Computed values

Compound; Space group; System; Method; Remark; Result
Ga2In2PSb3 (11-20) surface; R-3m, no. 166; d_slab = 7.9 Å; PBEsol; doubtful; density of states N(E) averaged over approximately EF ± 0.2 eV 0.336 states/eV per atom
VTe5; Cmcm, no. 63; 2D sheet, 2 monolayers; rVV10; -; "density of states N(E) averaged over approximately EF ± 0.2 eV 0.233 states/eV per atom; largest on-site spin moment 1.253 Bohr magnetons"